At the r²SCAN+rVV10 level, hydroxylated α-quartz SiO$_2$(0001) with 9.7 geminal silanols per nm², after adsorption of 0.7 HF per nm² (A = 1.44 nm² per surface cell) shows a highest occupied level of the slab (relative to vacuum) of -8.08 eV and a lowest unoccupied level of the slab (relative to vacuum) of -1.65 eV.

According to r²SCAN+rVV10, the etch step (*Si)2(*SiH)Si(OH) + H2O(g) → (*Si)(*SiH)Si(OH)2 + *SiH (H2O breaking the Si-Si back bond) on Si(100)-(2×1), with one H on each dimer atom (1.18 nm² cell) (remark: its k-points omit Γ, so the gap may be too wide) has a highest occupied level of the slab (before the step, relative to vacuum) of -5.13 eV and a lowest unoccupied level of the slab (before the step, relative to vacuum) of -3.48 eV.

According to r²SCAN+rVV10, initially clean monoclinic HfO$_2$(-111) with 6.9 × 10¹⁴ O atoms per cm² replaced, each by 2 Br atoms (A = 1.31 nm² per surface cell) (remark: a rebuilt layer, which a real surface needn't reach) has a highest occupied level of the slab (relative to vacuum) of -7.53 eV and a lowest unoccupied level of the slab (relative to vacuum) of -4.55 eV.

According to r²SCAN+rVV10, the etch step (*N)3Si(NH2) + HF(g) + HF(g) → (*N)3SiF + HF(g) + NH3(g) (HF replacing NH2, with a second HF as the proton's relay) on β-Si$_3$N$_4$(10-10) surface with 4.5 NH$_2$ groups and 4.5 NH groups per nm² (1.32 nm² slab model) has a highest occupied level of the slab (before the step, relative to vacuum) of -4.84 eV, a lowest unoccupied level of the slab (before the step, relative to vacuum) of -0.72 eV, a highest occupied level of the slab (after the step, with any gaseous product gone, relative to vacuum) of -5.02 eV and a lowest unoccupied level of the slab (after the step, with any gaseous product gone, relative to vacuum) of -0.74 eV.